orthorhombic strontium cadmium arsenide (Sr2CdAs2) (space group No. 36), (130) surface plane, terminated by Sr over Cd, from the bulk band edges by r²SCAN+rVV10 => valence band maximum below the vacuum level 3.22 eV
h-BN (space group P63/mmc), C on B's site next to a vacancy of N by HSE06 (remark: C_B–v_N can rearrange into a lower defect; shallow levels aren't counted) => maximum stable charge 2 e, lowest stable charge state q_min -2 e
4H-SiC (space group No. 186), chlorine–phosphorus defect pair (Cl_C–P_C) by r²SCAN => ε(3+/2+) − Ev 1.29 eV, ε(2+/+) − Ev 1.88 eV, ε(+/0) − Ev 2.09 eV, ε(0/−) − Ev 2.61 eV
beta-Si3N4 (space group P63/m), Ce on Si's site by DD-RSH-CAM => ε(0/−) − Ev 3.72 eV, Ec − ε(0/−) 3.19 eV, ε(−/2−) − Ev 6.62 eV, Ec − ε(−/2−) 0.30 eV, ε(2−/3−) − Ev 6.91 eV, Ec − ε(2−/3−) 0.00 eV